Crystal & Symmetry & Functional & Result \\
\hline
Pt2AgAu5 & I4/mmm & EAM (force field) & V/N 16.3 Å3/atom \\
CoBaS2O8 & No. 12 & MGGAC & max. atomic spin moment m_s 2.801 μ_B \\